Simulation summary

When CsAuF6 (R-3) (-2% biaxial strain in the (10-10) plane) is calculated with SevenNet-l3i5 (machine-learned potential), the energy relative to the unstrained cell is 1.226 meV/atom and the mean in-plane stress, positive in tension is -0.512 GPa. We ran PET-OMat-S (machine-learned potential) on Co₂Fe₈SiSn (#139) and found that its bulk modulus is 154 GPa. We ran PBEsol on TaV₂ Laves phase (#227) (-2% [110] uniaxial strain) and found that its lowest optical phonon at the zone centre (negative if imaginary) is 155.5 cm⁻¹. When AgCaCoH₆ (#216) is calculated with PBEsol (remark: without LO-TO splitting), the top optical phonon is 1837 cm-1. When CaNO₂Sb (#46) (constrained to the SrSbNO₂ lattice) is calculated with HSE06, the calculated band gap is 1.32 eV. We ran PET-OMAD-S (machine-learned potential) on O₂RbSc (#194) (external pressure of 1.5 GPa) (remark: without LO-TO splitting) and found that its top optical phonon is 601 cm-1. When Nb₂Pd₃ (#71) (-3% [010] uniaxial strain) is calculated with HSE06, the volume is 15.6 Å³/atom. When Ga₂Zr (#191) (+3% shear deformation between [0001] and [112̄0]) is calculated with HSE06 (remark: doubtful), the mean Fermi velocity is 5.564 10⁵ m/s. We ran PBEsol+D3(BJ) on H₂KN (#11) (remark: doubtful: it includes the strain energy of another functional's geometry) and found that its energy of formation is -0.48 eV/atom. Experimentally, it has a formation enthalpy of -28.3 kcal/mol (298 K). When gallium niobate (#82) (constrained to the GaVO₄ lattice) is calculated with PBEsol+U, the calculated smallest direct gap is 4.744 eV. We ran PBEsol on CaSc₂Se₄ (#97) (constrained to the CaAl₂Se₄ lattice) (remark: doubtful) and found that its static permittivity is 16.9. When AlCo₄GeIn₂ (#47) ((001)-plane biaxial strain: +4.5%) is calculated with LDA, the density of states within about 0.2 eV of the Fermi level is 0.748 states/eV per atom, the spin polarisation near the Fermi level is 17.31 % and the largest spin moment on one atom is 0.527 μB. When Cd4HgS3Te2 (R3m) is calculated with r2SCAN, the energy of formation is -0.56 eV/atom. We ran SCAN+rVV10 on CaCdCl₂O₂Pb (#8) and found that its mean electron mass is 0.87 m_e. We ran PET-MAD-S 1.6 (machine-learned potential) on scandium monogermanide (#63) and found that its lowest optical phonon at the zone centre (negative if imaginary) is 107.2 cm⁻¹. We ran HSE06 on BiBrCa₄Te₂ (#139) (external pressure of 1.5 GPa) and found that its calculated smallest direct gap is 1.676 eV. We ran mTASK on Al₂Ba₃MoO₉ (#164) (external pressure of 4 GPa) and found that its calculated band gap is 2.54 eV. When AsBiO₆Sc₂ (#160) is calculated with MS-B86bl, the calculated band gap is 3.61 eV. We ran PBEsol on Lu2AuCuGe2 (P3m1) and found that its energy of formation is -0.74 eV/atom. When BiInSe₂ (#160) (constrained to the YInSe₂ lattice) is calculated with HSE06, the calculated smallest direct gap is 0.577 eV. When CuSe₃SrY (#63) (constrained to the BaYCuSe₃ lattice) is calculated with LDA, the calculated smallest direct gap is 1.240 eV. When Ba₂PdSr₃ (#71) (-2.4% biaxial strain parallel to (001), zero out-of-plane strain) is calculated with r2SCAN, the density of states within about 0.2 eV of the Fermi level is 0.851 states/eV per atom, the energy relative to the unstrained cell is 6.727 meV/atom and the mean in-plane stress, positive in tension is -0.939 GPa. We ran HSE06 on smithsonite (ZnCO3) (R-3c) and found that its calculated band gap is 5.83 eV. When GaRe₅ (#65) is calculated with r2SCAN, the density of states within about 0.2 eV of the Fermi level is 0.891 states/eV per atom. We ran optB88-vdW on GeLaZn (#74) (remark: doubtful: it includes the strain energy of another functional's geometry) and found that its energy of formation is -0.58 eV/atom. When AgGaZr (#216) is calculated with vdW-DF-cx (remark: without LO-TO splitting), the top optical phonon is 211 cm-1. We ran r2SCAN on AlGa2PAs2 (I-4m2) (+3% uniaxial strain along [100]) and found that its static permittivity is 12.0. When CaCu5-type Pt₅Sr is calculated with HSE06, the energy of formation is -0.60 eV/atom. When ordered CuS₀.₈Te₀.₂ (#160) is calculated with r2SCAN (remark: without LO-TO splitting), the top optical phonon is 345 cm-1. We ran r2SCAN on Sc4SbTe4 (C2/m) (-3% uniaxial strain along [001]) and found that its lattice constant a is 13.79 Å, its lattice constant b is 4.170 Å, its lattice constant c is 9.883 Å, its density is 5.425 g/cm³, its mean distance to the nearest neighbour is 2.904 Å and its shortest distance from Te to its first shell of neighbours is 2.888 Å. When FeB-type titanium monosilicide ((100)-plane biaxial strain: -0.8%) is calculated with HSE06 (remark: without LO-TO splitting), the top optical phonon is 481 cm-1. When Cl₄MgNa₂ (#65) is calculated with G0W0+BSE, the binding energy of the lowest direct exciton is 1.027 eV, the energy of the lowest bright exciton is 7.642 eV and the refractive index at 589 nm with excitons is 1.594. In the lab, Cl4MgNa2 (Pbam) shows a refractive index of 1.579 (at 589 nm, least principal value).